DFT results

According to DFT-PBEsol, the (10-10) surface of La3CoAl3Sn2 (P-62m) (12.8 Å film) has a vacuum work function of 3.2 eV.
At the DFT-PBEsol level, a sheet of SbSe2 shows a vacuum work function of 5.3 eV.